First-principles data

gaseous Hf(NMe2)3(O2CH)⁻, doublet, anion of: tris(dimethylamido)(formato)hafnium by ωB97X-D3(BJ) (remark: the ion is at best metastable) => shortest Hf-N distance (center to ligand) 2.081 Å, longest Hf-N distance (center to ligand) 2.109 Å, shortest Hf-O distance (center to ligand) 2.096 Å, longest Hf-O distance (center to ligand) 2.115 Å, smallest N-Hf-N angle 94 degrees, largest N-Hf-N angle 107 degrees